Simulation summary

Au₂CaCuIn₃Y₂ (110) surface in Amm2, #38, 5.4 Å film by LDA (remark: doubtful) → density of states within about 0.2 eV of the Fermi level 0.770 states/eV per atom